LDA gives anatase TiO2 with 1 Nd for Ti and 1 F for O in 8 formula units (lowest arrangement found, stress-free, space group Cm, the ideal anatase cell's axes a ≤ b) (remark: the same calculation in r2SCAN+rVV10 missed its lab check; the cell is polar, so this may be a frozen ferroelectric's response) an ω$_{soft}$ (E ∥ a) of 271 cm-1, a soft-mode frequency along the b axis of 42 cm-1, a soft-mode frequency (E ∥ c) of 308 cm-1, a relative weight of the soft mode in the phonon part of the permittivity (E ∥ a) of 0.34, a soft-mode fraction of the ionic dielectric constant along b of 0.20 and a fractional soft-mode contribution to ε$_{ion}$ along c of 0.12.